DFT results

* Ca5SnS6 (C2/m): r2SCAN hole eff. mass (4° from [101]) 1.5 m_e, effective mass of holes in the b direction 4.5 m_e, hole eff. mass (4° from [10−1]) 5.3 m_e
* SnGe2O6 (#15): r2SCAN m_h* (⊥ ab plane) 1.9 m_e, effective mass of holes in the b direction 5.3 m_e, hole effective mass along a 11 m_e
* FeZnBiLaO6 (#7): r2SCAN+U hole effective mass at 11° from the normal to the ab plane 2.0 m_e, hole mass 11° off the a-axis 7.8 m_e, effective mass of holes in the b direction 28 m_e
* Y2CaTe4 (#63): r2SCAN+rVV10 m_h* (∥ c) 0.26 m_e, effective mass of holes in the b direction 0.79 m_e, hole effective mass along a 1.8 m_e
* Tl2BrCl (P4/mmm): r2SCAN+rVV10 effective hole mass parallel to the ab plane 0.35 m_e, m_h* (∥ c) 0.66 m_e
* fergusonite TaErO4 (#15): r2SCAN hole effective mass at 17° from the normal to the ab plane 1.2 m_e, hole mass 17° off the a-axis 3.1 m_e, effective mass of holes in the b direction 6.7 m_e
* ordered Rb0.5K0.5F (#166): r2SCAN effective hole mass parallel to the ab plane 7.1 m_e, m_h* (∥ c) 7.6 m_e
* C16H20O3 (#2): r2SCAN+rVV10 hole band mass in a direction inclined at 13° to [001] 2.8 m_e, hole effective mass at 3° from the normal to the ac plane 5.0 m_e, valence-band hole effective mass at an angle of 14° to the reciprocal axis a* 12 m_e